Calculated properties

r2SCAN+rVV10 gives a free-standing (111) film of 5 cation layers cut from polar orthorhombic (Pca21) ZrO2 (polar axis c, with 1 × (O replaced by N on the positive face and H⁺ added on the negative face) per 46 Å² cell) (remark: not checked against measurements; sensitive to the arrangement of H; the k-mesh can miss a band edge) an electron affinity (from the bulk band edge, polarization's positive face) of 2.46 eV and an electron affinity (from the bulk band edge, polarization's negative face) of 2.05 eV.
HSE06 on r2SCAN+rVV10 geometries predicts that a free-standing (010) slab of polar orthorhombic (Pca21) Hf0.5Zr0.5O2 with 6 cation layers (polar axis c, Hf and Zr in alternate planes, with 2 × (O added as a peroxide) on each face per 27 Å² cell) (remark: not checked against measurements; the k-mesh can miss a band edge) has an electron affinity (from the bulk band edge, mean of both faces) of 4.62 eV.
HSE06 on r2SCAN+rVV10 geometries predicts that a free-standing (001) film of 6 cation layers cut from monoclinic (P21/c) HfO2 (with 1 × (O replaced by NH) on each face per 26 Å² cell) (remark: not checked against measurements; sensitive to the arrangement of H; the k-mesh can miss a band edge) has an electron affinity (from the bulk band edge, mean of both faces) of 1.81 eV.